DFT results

YAgSe2 (P212121) | HSE | calculated min. direct gap: 2.09 eV | density: 5.88 g/cm³ | E_compound − E_competing phases: 7 meV per atom; vs expt.: density = 5.79 g/cm³ (orthorhombic, AgErSe2 type, X-ray density)
CaAg2S2 (P-3m1, No. 164) | r²SCAN | atomic volume: 21 Å³/atom
(100) SrPd2Ga2 surface (P4/nmm, No. 129) | r²SCAN | surface energy γ: 1.0 J/m²
Ca(VO)2(PO4)2 (Fdd2), element: V | PBEsol+U+V (U and V by linear response) | highest PBEsol+U+V on-site magnetic moment: 0.75 μ_B